Calculated properties

HSE06 on r2SCAN+rVV10 geometries gives a bilayer of GaSe-type GaInTe2 (Te-In-Ga-Te from the bottom) on GaSe-type GaInTe2 (Te-Ga-In-Te from the bottom) in AbbA BccB stacking (sites lettered from the bottom, anions in capitals) (remark: not checked against measurements) a VBM relative to the vacuum level above (at 0.15 of the way from Γ to K) of -5.389 eV, a layer 1 character of the valence-band maximum (bottom layer = 1) of 48 %, a layer 2 character of the valence-band maximum (bottom layer = 1) of 52 %, a Γ-point CB edge position vs. top vacuum level of -3.765 eV, a layer-resolved CBM weight (layer 1, numbered bottom to top) of 53 % and a layer-resolved CBM weight (layer 2, numbered bottom to top) of 47 %.
r2SCAN+rVV10 gives monolayer SnTe (SnS type) (at +2% strain along the zigzag axis with the other axis held, relaxed from a polar start) (remark: not checked against measurements) a lattice parameter (armchair) of 4.605 Å, a unit-cell length along the zig-zag direction of 4.591 Å, a vertical centre-to-centre distance between the highest and lowest atoms of 3.01 Å, a polar metal displacement (armchair direction) of 0.248 Å, an in-plane component of the 2D polarization of 228 pC/m and a cation effective charge over the full polar displacement of 6.1 e.
HSE06 predicts that a pair made of boron incorporated on the gallium sublattice and iron incorporated on the gallium sublattice in wurtzite GaN (in its lowest form at each charge) (remark: not checked against measurements) has a (+1/0) donor level above the valence band of 0.27 eV, a linear pressure coefficient of ε(+1/0) − E_VBM of -37 meV/GPa and a d[EC − ε(+1/0)]/dP of 75 meV/GPa.
ωB97M-V/SMD//B3LYP-D4 predicts that the aqueous cleavage of the Si-N bond of Si(NH2)2(OH)-N(SiH3)2 (a cluster model of silicon nitride) by H2F3⁻ (3 further explicit waters, etchant at 1 mol/L, associative path) (remark: this method missed its lab check; the vibrations don't confirm a saddle) has an electronic energy change from the separated reactants to the third transition state, in which a new Si–F bond is formed of -114.7 kJ/mol.
HISS + one-dimensional multiphonon theory with HSE06 coupling predicts that carbon incorporated on the sulfur sublattice in 2H-WS2 (net spin 0 μB at charge 0 and 1 μB at charge -1) (remark: other routes probably dominate; such values missed their lab check badly, and real capture can be far faster) has a direct NMP hole capture cross section, 300 K, charge state -1 of 2.1e-15 cm².
rev-vdW-DF2 gives the reaction AlH3(N(CH3)3)* → AlH2(N(CH3)3)* + H* on Al/Rh-terminated RhAl(110) precovered with 11.9 F per nm² (1.01 nm² cell) (remark: this method missed its lab check on clean surfaces' barriers; the layer has a lower arrangement that the search missed; the saddle has no imaginary mode on a rigid slab; the surface itself rearranges; counts from the reactant's rearranged layer; may include a further rebuilding of the surface; any barrier to entering the layer is left out; the saddle is mainly another motion than the bond's breaking) an energy of the activated complex relative to the reactant in the gas phase of -4.03 eV.
r2SCAN ΔSCF on r2SCAN+rVV10 geometries gives a Cl atom (in Cl2P; bonded to P; one of 2 alike) of reacted PCl3 (split into Cl2P (on Si) and Cl (on Si)) on Si(100)(2×1) with 0.5 ML OH and 0.5 ML H paired on each dimer, with OH confined to one side of the row (coverage 0.85 per nm²) (remark: not checked against measurements; the surface is metastable, as it has a lower form; other products may be lower) a Cl 2p3/2 core-electron binding energy shift (ΔCEBE) relative to Cl bound to P in an isolated PCl3 molecule of -2.31 eV, a Cl 2p3/2 BE shift, initial-state part (reference: Cl bonded to P in gas-phase PCl3) of -0.53 eV and a final-state contribution to the Cl 2p3/2 core-level shift relative to Cl bonded to P in gas-phase PCl3 of -1.78 eV.
r2SCAN+rVV10//rev-vdW-DF2 gives the reaction AlH(CH3)2* → AlH(CH3)* + CH3* on Al/Ir-terminated IrAl(110) precovered with 9.8 F per nm² (1.02 nm² cell) (remark: the same calculation in rev-vdW-DF2 missed its lab check on clean surfaces' barriers; the layer has a lower arrangement that the search missed; the saddle has no imaginary mode on a rigid slab; the surface itself rearranges; the layer rearranges into a higher form than its reference, and a lower one may exist; the search may have missed a lower arrangement of the layer; may include a further rebuilding of the surface; the clean surface was searched harder than the layer; the clean surface's value is doubtful) a change in transition-state energy from the clean surface, with both energies relative to the gas of -1.49 eV.
r²SCAN predicts that a hafnium–oxygen divacancy in hafnon (HfSiO4) (charge 0) (remark: such values missed their lab check, which had only other elements; the frozen core may make Hf's shifts 10 to 20% too large) has an initial-state Hf 4f core-level shift ΔEB with respect to the perfect crystal for the atom at 3.0 Å from the defect centre of -0.09 eV, an initial-state Hf 4f core-level shift ΔEB with respect to the perfect crystal for the atom at 3.5 Å from the defect centre of -0.77 eV and an initial-state Hf 4f core-level shift ΔEB with respect to the perfect crystal for the atom at 3.7 Å from the defect centre of -0.40 eV.
DD-PBE0 on HSE06 geometries predicts that S on As's site next to a vacancy of Ga in zinc-blende GaAs (space group F-43m) (charge 0, spin 1, about Cs symmetry, nucleus: As with 4 Ga at 2.45 to 2.47 Å, 4.07 Å from the atom with the most spin, mean of 2 alike) (remark: the ground state is unsure) has a CQ(⁷⁵As) of 9.39 MHz and an integrated spin magnetization in the atom's Voronoi volume of 0.041 electrons.
RPBE//rev-vdW-DF2 predicts that RuCl4 on C2H5-precovered Ru(0001) (4.9 C2H5/nm²) (1.02 nm² cell) (remark: the same calculation in rev-vdW-DF2 missed its lab check on clean surfaces; the layer rearranges into a higher form than its reference, and a lower one may exist; it may split as it lands; the layer has a lower arrangement that the search missed; the search may have missed a lower arrangement of the layer) has an adsorption energy relative to that on the clean surface (positive = destabilized) of 2.67 eV.
r²SCAN predicts that an In atom (with a share of the trapped electrons; neighbours O at 2.15, 2.23, 2.23 and 2.38 Å; nearest metal Ga at 2.70 Å; 1.59 Å from the defect) at an O vacancy with one H 2.5 Å away (charge -1; as H on metal; the missing O was bonded to 2 In, 1 Ga and 1 Zn; the metals nearest to the vacant site are In at 1.6 Å, Ga at 1.7 Å, Zn at 2.3 Å, In at 2.6 Å and In at 3.5 Å) in amorphous In-Ga-Zn-O (In:Ga:Zn = 2:3:1) (remark: such values missed their lab check, which had only other elements; a learned potential made the glass; metals trap two of the electrons, and in HSE06 such forms are almost never as stable as charge +1) has a ¹¹⁵In NQCC (C_Q) of -237 MHz and an electric-field-gradient (EFG) asymmetry η of 0.67.